First-principles data

1. Cu2NaO2 [Pnma, orthorhombic]: r2SCAN+U net magnetic moment μ 0.00 μB/atom
2. Hf2InFeO6 [Ibca, orthorhombic]: r2SCAN+U formation enthalpy -2.75 eV atom⁻¹
3. CaPtOF2 [Pmmm]: r2SCAN theoretical band gap 0.00 eV
4. BeSi2Sb2 [F222, orthorhombic]: r2SCAN+rVV10 net magnetic moment μ 0.00 μB/atom
5. BaCu4O5 [C2/m]: r2SCAN largest atomic magnetic moment 0.55 Bohr magnetons, saturation magnetisation μ_0M_s 0.00 T, energy advantage of parallel spin alignment over the best alternative arrangement -92 meV per magnetic atom
6. Fe7Mo2Ta4 [R-3m, rhombohedral]: r2SCAN largest atomic magnetic moment 2.59 Bohr magnetons, saturation magnetisation μ_0M_s 0.00 T, absolute value of the spin polarization at EF 0.00 %, energy advantage of parallel spin alignment over the best alternative arrangement -36 meV per magnetic atom
7. TiYO3 [Cc, monoclinic]: r2SCAN+U (remark: not an altermagnet) current spin polarization along the optimal direction 0.00 %, maximal altermagnetic spin-splitting energy 0.00 eV, average AM spin splitting 0.000 eV
8. Ru2HfSe6 [P63/mcm, hexagonal]: r2SCAN+rVV10 atomic volume 21.8 Å³ per atom
9. Mn2AgAl [Fm-3m]: r2SCAN formation enthalpy -0.04 eV atom⁻¹
10. Ni2V2O7 (nickel pyrovanadate) [C2/c, monoclinic], transition: Néel: HSE06 fit to orders Néel temperature in the mean-field approximation from a fit to HSE06 energies of magnetic configurations 30 K, θCW (HSE06, fit to magnetic configurations) 2 K, spin-wave bandwidth (HSE06, total-energy mapping) 12 meV, magnon velocity from HSE06 energy mapping 2.2 km/s
11. RhCo2(110) [Fd-3m, cubic]: r2SCAN surface formation energy 2.38 J m⁻²
12. Ta2AuCuSe5 [P21/m, monoclinic]: r2SCAN+rVV10 atomic volume 21.6 Å³ per atom
13. Pd3CoMoP5 [P2, monoclinic]: r2SCAN+rVV10 formation enthalpy -0.41 eV atom⁻¹
14. Sc2PdO4 [P-1, triclinic]: r2SCAN formation enthalpy -2.79 eV atom⁻¹
15. NiZnY2Se5 [P-3m1, trigonal]: r2SCAN+rVV10 mass per unit volume 5.33 g cm⁻³, energy above the lowest-energy combination of other phases 136 meV/atom, E_coh per atom 4.54 eV atom⁻¹, electronic density of states at the Fermi level N(EF) 0.25 per eV per atom
16. Sr5BaAs3 [C2/c, monoclinic]: r2SCAN formation enthalpy -1.11 eV atom⁻¹